[PBE0-D3(BJ)] gas-phase reaction Si3H8 → SiH3SiHSiH3 + H (remark: not checked against measurements): Δ_rH(298 K) = 343.6 kJ mol⁻¹, reaction entropy ΔS at T = 298 K and p = 1 bar = 124 J/(mol K)
[CCSD(T)//PBE0-D3(BJ)] gas-phase reaction HfMe4 + HF → HfMe3F + CH4: ΔH_rxn at 298 K = -243.3 kJ mol⁻¹
[CCSD(T)//PBE0-D3(BJ)] the gas-phase reaction InMe2(O2CH) → InHMe2 + CO2 (remark: not checked against measurements): ΔH_rxn at 298 K = 115.7 kJ mol⁻¹
[CCSD(T)//PBE0-D3(BJ)] gas-phase reaction SiHCl3 → SiHCl2 + Cl (remark: not checked against measurements): Δ_rH(298 K) = 457.2 kJ mol⁻¹